First-principles data

| compound | space group | system | theory | result |
|---|---|---|---|---|
| trigonal Pd₂Tl₃ | P3̄m1, no. 164 | - | HSE06 | average DOS within approximately ±0.2 eV of the Fermi level 0.243 states/eV per atom; isotropic shear modulus μ (Hill approximation) 22.35 GPa; isotropic Young's modulus in the Voigt–Reuss–Hill (VRH) scheme 60.57 GPa; stiffness matrix element C11 91.60 GPa; stiffness matrix element C12 52.42 GPa; stiffness matrix element C13 52.90 GPa |
| tetragonal SrPd₂P₄ | I4/mmm, no. 139 | - | PET-MAD-S 1.6 (machine-learned potential) | isotropic shear modulus μ (Hill approximation) 32.69 GPa; isotropic Young's modulus in the Voigt–Reuss–Hill (VRH) scheme 87.75 GPa; stiffness matrix element C11 166.3 GPa; stiffness matrix element C12 52.45 GPa; stiffness matrix element C13 57.80 GPa; stiffness matrix element C33 164.9 GPa |
| trigonal Zr₃S₃SeTe₂ | P31m, no. 157 | - | r2SCAN+D3(BJ)-ATM | atomic volume 26 Å³ per atom |
| gamma'-MoC | - | at p = 8 GPa | r2SCAN+SOC | average DOS within approximately ±0.2 eV of the Fermi level 0.325 states/eV per atom |